r²SCAN+rVV10 shifted to the HSE06 gap run on C4H4O2N2 in P2_1/c, #14 finished: photon energy at which the direct absorption coefficient reaches 1 μm⁻¹ = 2.87 eV, calculated absorption onset relative to the band gap = 0.04 eV, photon energy at which the direct absorption coefficient reaches 10 μm⁻¹ = 2.88 eV, linear absorption coefficient (direct transitions, 589 nm) = 0.00 per μm, ideal solar cell efficiency η (thickness L = 0.5 μm, direct absorption) = 6.1 %
r²SCAN+rVV10 shifted to the HSE06 gap run on RbYIn2Cl6 in R3, #146 finished: photon energy at which the direct absorption coefficient reaches 1 μm⁻¹ = 4.40 eV, calculated absorption onset relative to the band gap = 0.18 eV, photon energy at which the direct absorption coefficient reaches 10 μm⁻¹ = 4.63 eV, linear absorption coefficient (direct transitions, 589 nm) = 0.00 per μm, ideal solar cell efficiency η (thickness L = 0.5 μm, direct absorption) = 0.0 %
r²SCAN shifted to the HSE06 gap run on SrCaNp2O8 in P2/c finished: photon energy at which the direct absorption coefficient reaches 1 μm⁻¹ = 3.07 eV, calculated absorption onset relative to the band gap = 0.04 eV, photon energy at which the direct absorption coefficient reaches 10 μm⁻¹ = 3.17 eV, linear absorption coefficient (direct transitions, 589 nm) = 0.00 per μm, ideal solar cell efficiency η (thickness L = 0.5 μm, direct absorption) = 3.6 %
r²SCAN shifted to the HSE06 gap run on Zn2InSbO6 in C2/c, #15 finished: photon energy at which the direct absorption coefficient reaches 1 μm⁻¹ = 3.15 eV, calculated absorption onset relative to the band gap = 0.27 eV, photon energy at which the direct absorption coefficient reaches 10 μm⁻¹ = 4.45 eV, linear absorption coefficient (direct transitions, 589 nm) = 0.00 per μm, ideal solar cell efficiency η (thickness L = 0.5 μm, direct absorption) = 3.2 %
r²SCAN shifted to the HSE06 gap run on Sr4AlTaO8 in Cmmm, #65 finished: photon energy at which the direct absorption coefficient reaches 1 μm⁻¹ = 5.28 eV, calculated absorption onset relative to the band gap = 0.32 eV, photon energy at which the direct absorption coefficient reaches 10 μm⁻¹ = 5.47 eV, linear absorption coefficient (direct transitions, 589 nm) = 0.00 per μm, ideal solar cell efficiency η (thickness L = 0.5 μm, direct absorption) = 0.0 %
r²SCAN+rVV10 shifted to the HSE06 gap run on C13H18N2O in P21 finished: photon energy at which the direct absorption coefficient reaches 1 μm⁻¹ = 4.95 eV, calculated absorption onset relative to the band gap = 0.08 eV, photon energy at which the direct absorption coefficient reaches 10 μm⁻¹ = 5.71 eV, linear absorption coefficient (direct transitions, 589 nm) = 0.00 per μm, ideal solar cell efficiency η (thickness L = 0.5 μm, direct absorption) = 0.0 %
r²SCAN+rVV10 shifted to the HSE06 gap run on C13H16O4S2 in P21 finished: photon energy at which the direct absorption coefficient reaches 1 μm⁻¹ = 5.37 eV, calculated absorption onset relative to the band gap = 0.01 eV, photon energy at which the direct absorption coefficient reaches 10 μm⁻¹ = 5.37 eV, linear absorption coefficient (direct transitions, 589 nm) = 0.00 per μm, ideal solar cell efficiency η (thickness L = 0.5 μm, direct absorption) = 0.0 %
r²SCAN shifted to the HSE06 gap run on calcium nitride fluoride (Ca2NF) in I4_1/amd, #141 finished: photon energy at which the direct absorption coefficient reaches 1 μm⁻¹ = 3.20 eV, calculated absorption onset relative to the band gap = 0.39 eV, photon energy at which the direct absorption coefficient reaches 10 μm⁻¹ = 3.50 eV, linear absorption coefficient (direct transitions, 589 nm) = 0.00 per μm, ideal solar cell efficiency η (thickness L = 0.5 μm, direct absorption) = 2.4 %